## Ti$_4$GaC$_3$ MAX phase, (10$\bar{1}$0) surface
r2SCAN meta-GGA results
work function: 3.90 eV

## BaPd$_3$Cu$_2$ [P6/mmm], (21$\bar{3}$0) surface
DFT (PBEsol) results
work function: 3.56 eV

## CoIn$_2$ [Fddd], (011) surface
r2SCAN+rVV10 results
work function: 4.27 eV

## VNiB [Cmcm], (010) surface, no spin
r2SCAN meta-GGA results
work function: 4.87 eV